DFT results

Crystal; Space group; Case; Functional; Remark; Result
an isolated pair of neutral K and Br atoms; -; lowest electronic state found, head-on collision, by centre-of-mass energy; scalar-relativistic LDA; not checked against measurements; "closest-approach distance at 1 eV 1.921 Å; closest-approach distance at 3 eV 1.837 Å; closest-approach distance at 10 eV 1.644 Å; closest-approach distance at 30 eV 1.368 Å; closest-approach distance at 100 eV 1.054 Å; closest-approach distance at 300 eV 0.785 Å"
ferroelectric orthorhombic hafnia; -; N–F complex (NO–FO), charge +2, at a 3-fold site of O, C1 symmetry, local vibrational mode: the only one; DFT (r2SCAN); "its lab check passed, but had no case like this; may lie within the host's longitudinal optical band"; mode frequency (harmonic) 799 cm^-1
interstitial hydrogen in amorphous indium gallium zinc oxide (In:Ga:Zn = 2:1:2); -; -; HISS + transition-state theory with r2SCAN prefactors; "a learned potential made the glass; the activation energy is too high, to judge by measurements"; SD over samples of the activation energy for defect diffusion (charge +1, 100–400 °C) 0.24 eV
Al; Fm-3m; Mn-N pair (Mn on Al's site and interstitial N), 108-site supercell, 1.93 Å apart, sharing no host neighbours, N beside 3 Al; DFT (r2SCAN); not checked against measurements; binding energy of the complex (positive if association is favoured) -0.398 eV
H₂ adsorbed on Mo(110) with an H precoverage of 10.7 nm⁻²; -; 1.12 nm² cell; r2SCAN+rVV10//rev-vdW-DF2; "the same calculation in rev-vdW-DF2 missed its lab check on clean surfaces; it may split as it lands"; "adsorption energy E_ads (negative = bound) -0.29 eV; weakening of adsorption relative to the clean surface (positive if weaker) 0.21 eV"
BuOH adsorbed on bare Cu2O(111); -; coverage 0.81 per nm², intact; r2SCAN+rVV10; -; adsorption energy (negative if bound) -1.51 eV
reaction Ru(acac)3* → Ru(CH3C(O)CHC(CH2)O)(acac)2* + H* on Ru(0001) precovered with 7.5 H per nm²; -; 1.59 nm² cell, acac: acetylacetonate; RPBE//rev-vdW-DF2; -; change in apparent activation energy relative to the clean surface, both measured from the gas phase 0.51 eV
interstitial H near the interface of Al2O3 on As-terminated In0.5Ga0.5As(001); -; 1.3 Å into the In0.5Ga0.5As from interface 2, the lower As-terminated (001) face of In0.5Ga0.5As against Al2O3, bonded to 1 As at charge +1, bonded to 1 As at charge -1; TASK; "one site in one model; one charge is only metastable; a charge may be bound only by the small cell; the same calculation in HSE06 missed its lab check"; (+1/0) charge transition level above the VBM of In₀.₅Ga₀.₅As 1.00 eV